Calculations on rock-salt LaSe (space group Fm-3m) with r²SCAN+rVV10 yield a N(EF) of 0.62 per eV per atom. Calculations on SnPdRhSrSb (space group P4/nmm) with DFT-r2SCAN yield an imaginary part of the interband dielectric function at 3 eV of 5.8 and an imaginary part of the interband dielectric function at 5 eV of 6.6. Calculations on PuI2Cl6 (space group C2/c) with r²SCAN+rVV10 yield a net spin moment of 0.45 μB/atom. Calculations on La2Al3Ge4 (space group Cmce) with DFT-r2SCAN yield a mean Bader atomic volume of lanthanum of 21.9 Å³, a mean Bader atomic volume of aluminum of 10.8 Å³ and a mean Bader atomic volume of germanium of 27.8 Å³.